Rh5Ga2Si (Pbam, No. 55) | DFT-r2SCAN | spin polarization P of the electric current (P < 0 for minority spin) 0.00 % | minimum plasma frequency over all directions 2.21 eV | largest plasma energy ħω_p along any direction 3.51 eV | ρ × λ 21.0 10⁻¹⁶ Ω m² | resistivity–mean free path product along the most favorable axis 14.4 10⁻¹⁶ Ω m² | ρλ along the worst axis 32.1 10⁻¹⁶ Ω m²
GdMg3Ni8 (R3m, No. 160) | DFT-r2SCAN | elastic shear modulus 63 GPa | Young's modulus (Y) 162 GPa